First-principles data

compound  symmetry  method  density [g/cm³]  energy above competing phases [meV/atom]  cohesive energy [eV/atom]  states at Fermi level [per eV per atom]
Cs6Ga12Ge13Si4Sb5  No. 216  r2SCAN+rVV10  5.40  60  3.34  0.21